DFT results

* monolayer WS2 on a polar monolayer of CuBiP2S6, 2×2 on 1×1 cells, the polar layer strained to fit, as the polar layer's dipole switches from away from WS2 to toward it: rev-vdW-DF2 (remark: not checked against measurements) area-normalized energy change -1.10 meV/Å², ESP step change (top-side vacuum minus bottom-side vacuum) 0.535 V, shift in CB offset, WS₂ edge minus polar-layer edge -0.246 eV, change in the mean on-site electrostatic potential of WS₂ referenced to that of the polar layer 0.272 V
* Al-terminated D513 Ni2Al3(0001) with a flat, clean surface, cut with its top layer 1.00 Å above the next (Ni) layer, primitive surface cell: r2SCAN + Boltzmann transport (remark: this method missed its lab check on pure metals) drift-momentum loss fraction 1 − p on electron scattering (specular = 0) 0.076, thickness-normalised excess resistivity Δρ·d for one surface of a thick film 1.39 μΩ cm nm, unrelaxed 1 − p, with p the Fuchs specularity parameter (0 for specular reflection) 0.077, Δρ·d per surface, thick-film limit, p = 0 18.36 μΩ cm nm